DFT results

When PH4Br (phosphonium bromide) in P4/nmm ([100]–[001] shear strain: +4.5%) is calculated with MACE-MPA-0+D3(BJ) (machine-learned potential) (remark: without LO-TO splitting), the highest-frequency Γ mode without LO–TO splitting is 2324 cm-1.

When K2MgCdP2 in P-4m2 (on the lattice of K2MgCdAs2) is calculated with PBEsol, the calculated energy gap is 0.78 eV.

We ran AM05 on KAu2 in Imma and found that its calculated energy gap is 0.00 eV.

We ran PBEsol on Ni9CuAg2 in C2/m (remark: doubtful: it relaxed to a cell whose proportions differ from the given one's by over 8%) and found that its magnetic moment is 0.42 μB per atom.

We ran HISS on EuAg5 in F-43m and found that its frequency of the lowest Γ-point optical mode (negative values denote imaginary frequencies) is 49.74 cm-1.

When Mg3BN3 (magnesium boronitride) in P4/mmm (+3% (001) biaxial strain, out-of-plane dimension fixed) is calculated with PBEsol (remark: without LO-TO splitting), the highest-frequency Γ mode without LO–TO splitting is 1711 cm-1.

When PbGaAlS4 in P4/nbm is calculated with PBEsol, the frequency of the lowest Γ-point optical mode (negative values denote imaginary frequencies) is 27.75 cm-1.

We ran SevenNet-0 (machine-learned potential) on Na2ScBO4 in I-4 and found that its C44 is 49.53 GPa, its ν_VRH is 0.318, its longitudinal wave velocity of the polycrystalline aggregate is 6.563 km/s, its isotropic aggregate V_S is 3.391 km/s and its elastic Debye temperature θ_D is 491.3 K.